We ran HSE06-D3(BJ)//r2SCAN+rVV10 with a CCSD(T) cluster correction on the etch step (*O)3SiH + HF(g) + NH3(g) → (*O)3SiF + H2(g) + NH3(g) (HF replacing H, with NH3 as the proton's relay) on α-cristobalite SiO2(101) with 4.9 Si-H per nm² (1.63 nm² cell) (remark: r2SCAN+rVV10 missed its lab check on barriers; a higher saddle may lie on the way; the saddle covers only a later part of the step; the saddle covers only part of the step) and found that its reverse barrier (from the adsorbed products) is 1.74 eV.

When the reaction AsH2* + H* → AsH* + H2(g) (elimination from an adsorbed fragment; the group's H leaves with the other site's H) at two bonded surface atoms (Si-AsH2 and Si-H) on Si(110) slab with the remaining surface sites capped by H atoms (slab area 1.25 nm² per cell) is calculated with HSE06-D3(BJ)//r2SCAN+rVV10 (remark: not checked against measurements; a spin crossing wasn't calculated; the path's product lies well above the lowest), the reverse barrier (from the adsorbed products) is 0.07 eV.

When an O vacancy near the interface of amorphous Al2O3 on amorphous InGaZn4O7 (1.3 Å into the amorphous Al2O3 from interface 2, total charge +1, reaction: H in the O vacancy → the vacancy + H on a nearby anion) is calculated with r²SCAN (remark: one path at one site in one model; the products have a lower arrangement; not checked against measurements), the reverse barrier is 0.18 eV and the reaction energy (final less initial state) is 1.62 eV.

We ran RPBE//r2SCAN+rVV10 on the reaction C2H5* → H* + C2H4(g) (β-hydride elimination; the group's β H atom goes to a surface As atom that is bonded to its site) at the two atoms of one dimer (As-C2H5 and bare As) on otherwise clean GaAs(001)-c(4×4)β (central dimer of the block, 1.28 nm² surface cell) (remark: not checked against measurements; a higher saddle may lie on the way; a lower path may exist; other bonds change too; the saddle covers only part of the step) and found that its reverse barrier (from the adsorbed products) is 0.47 eV.

We ran r²SCAN on a regular O atom near the interface of amorphous HfO2 on amorphous In2O3 (1.0 Å into the amorphous HfO2 from interface 1, total charge +1, reaction: O-H → H on another O, sought towards the channel's middle) (remark: one path at one site in one model; not checked against measurements) and found that its reverse barrier is 0.56 eV.

We ran RPBE//r2SCAN+rVV10 on the reaction Ru(dmbd)(CO)3 → Ru(dmbd)(CO)2* + CO* (dissociative adsorption; dmbd = 2,3-dimethylbutadiene) on clean (100) surface of TiN (periodic surface cell, 1.16 nm²) (remark: r2SCAN+rVV10 missed its lab check on barriers; a further reaction gives a lower product) and found that its reverse barrier is 0.02 eV.

We ran HISS on an O vacancy near the interface in HfO2/SiO2/Si(001) (2.6 Å into the amorphous SiO2 from interface 1, the upper (001) face of Si against SiO2, total charge 0, reaction: among the atoms of Si-Si + HF, a step that breaks F-H and forms Hf-O, O-Hf, Si-H and Si-F) (remark: one path at one site in one model; a more direct path may be much lower; not checked against measurements) and found that its reverse barrier is 4.91 eV.

We ran HSE06-D3(BJ)//r2SCAN+rVV10 on the etch step (*Ge)GeF3 + HF(g) → *GeH + GeF4(g) (HF breaking the last Ge-Ge back bond; once the site has reacted with 2 HF) on (111)-oriented germanium in which every top surface atom carries one H atom (supercell cross-section 1.25 nm²) (remark: r2SCAN+rVV10 missed its lab check on barriers; a barrierless path may exist; may include the relief of strain in an etched pit; other bonds change too) and found that its reverse barrier (from an intermediate) is 0.75 eV.

We ran ωB97M-V//r2SCAN+rVV10 with a CCSD(T) cluster correction on the etch step (*N)2(*NH)Si(NH2) + HI(g) → (*N)2(*NH)SiI + NH3(g) (HI replacing NH2) on β-phase Si3N4(0001) with mixed surface termination, 6.0 NH2 plus 6.0 NH per nm² (1.50 nm^2 surface supercell) (remark: r2SCAN+rVV10 missed its lab check on barriers; a higher saddle may lie on the way; the saddle covers only a later part of the step; the saddle covers only part of the step; the saddle may be that of another motion) and found that its reverse barrier (from the adsorbed products) is 1.53 eV.

When the etch step *SnF + HCl(g) → *SnF-Cl + H (on 1 F) (HCl splitting its H-Cl bond) on fluorinated rutile SnO2(110) (4.7 terminal F/nm², 4.7 bridging F/nm²) (1.29 nm^2 surface supercell) is calculated with RPBE//r2SCAN+rVV10 (remark: not checked against measurements; other bonds change too; sensitive to the slab's thickness; the product isn't quite the equation's), the reverse barrier is 0.48 eV.

When the reaction SiH2Cl* → SiHCl* + H* (decomposition of an adsorbed fragment; the group's H moves to a surface Ge atom that is three or more bonds from its site, and its Si atom bonds to a surface Ge atom that is three or more bonds from its site) at the two atoms of one dimer (Ge-SiH2Cl and Ge-Cl) on Ge monolayer on Si(001)-(2×1), bare except at the reaction site (periodic surface cell, 2.36 nm²) is calculated with HSE06-D3(BJ)//r2SCAN+rVV10 (remark: r2SCAN+rVV10 missed its lab check on barriers; a lower path may exist; a state with two lone dangling bonds may have a lower, spin-polarized form; other bonds change too), the reverse barrier is 0.87 eV.

When the reaction O-H* + Si2Cl6 → O-Si(SiCl3)Cl2* + HCl (first ligand exchange; SiCl3 = trichlorosilyl) on (0001)-oriented α-Al2O3 with a hydroxylated surface, 15.3 bridge-bonded OH per nm² (periodic surface cell, 1.37 nm²) is calculated with rev-vdW-DF2//r2SCAN+rVV10 (remark: r2SCAN+rVV10 missed its lab check on barriers; other bonds change too), the reverse barrier (from the adsorbed products) is 1.33 eV.